compound & space group & system & functional & remark & result \\
\hline
WMoS3Se & C2/m & sheet, 3 layers & SCAN+rVV10 & - & calculated E$_{g}$^dir 1.585 eV \\
BaScCuSe3 & P21/m & - & DFT-PBEsol & doubtful & electron effective mass 0.50 m0 \\
URuGa & P31m & neutral Ru vacancy (next to 3 Ga and 6 U), 27-atom cell, from the pure elements & DFT-PBEsol & - & E$_{form}$ 0.92 eV \\
PdBaGe$_{3}$ & - & (100) film, roughly 9 Å in thickness, outermost Pd sites occupied by Pt & hybrid DFT (HSE06) & doubtful & density of electronic states g(E) within roughly 0.2 eV on either side of the Fermi level 0.324 states/eV per atom \\